{"compound": "vacancy-compensated Sr-doped Pca2₁ ZrO₂, Sr on 6.25% of cation sites and vacancies on 3.12% of O sites", "system": "(111) layer biaxially strained by -2%, one Zr₃₀Sr₂O₆₂ quasirandom cell, no configurational averaging", "method": "r2SCAN+rVV10", "remark": "not checked against measurements", "direction-averaged clamped-strain static permittivity": 26.8, "static relative permittivity ε_r along the film normal at constant strain": 30.0, "average high-frequency dielectric constant ε_∞": 4.92, "static relative permittivity ε_r along the long axis a at constant strain": 21.7, "static dielectric tensor component ε_22 at constant strain": 24.6, "static dielectric constant parallel to the polarization axis c at constant strain": 34.1}
{"compound": "Al,Ge-codoped polar orthorhombic (Pca2_1) ZrO₂ with Al on 12.5% and Ge on 6.25% of the cation sites and compensating vacancies on 3.12% of the O sites", "system": "zero pressure, one Zr₂₆Al₄Ge₂O₆₂ SQS", "method": "DFT-PBEsol", "remark": "the cell is held, and may deform if free", "direction-averaged clamped-strain static permittivity": 28.0, "static relative permittivity ε_r along the long axis a at constant strain": 20.3, "static dielectric tensor component ε_22 at constant strain": 30.9, "static dielectric constant parallel to the polarization axis c at constant strain": 32.8}